Calculated properties

Crystal	System	Method	Remark	Distance from the attacked Si to the leaving O [Å]	Distance from the attacked Si to the molecule's O [Å]	Distance from the molecule's O to the transferred H [Å]	Distance from the leaving O to the transferred H [Å]
non-crystalline HfSiO4	reaction Si-O + CH3OH → Si-OCH3 + H-O of one molecule with one Si-O bond, at one 1.59 Å bond picked for a low product, with the attacked Si bonded to 4 O, and the leaving O to 1 Si and 1 Hf at an angle of 103° to the bond, in the product	r2SCAN+rVV10	a learned potential made the glass; other bonds change too	3.59	1.63	2.59	0.97